adlayer of Cp on Al/Cu-terminated θ-CuAl2(101), 1.88 nm² cell
functional: optB88-vdW//rev-vdW-DF2
remark: not checked against measurements; the surface itself rearranges
average formation energy per adsorbate at a coverage of 3.7 nm⁻², relative to gas-phase CH₄ and H₂: 5.39 eV

HCOO adsorbed on Ir(100), 1.19 nm² cell
functional: RPBE//rev-vdW-DF2
remark: a forced packing, past saturation
integral formation energy per adsorbate at 10.9 nm⁻² coverage, vs. H₂O(g), CH₄(g) and H₂(g): 3.28 eV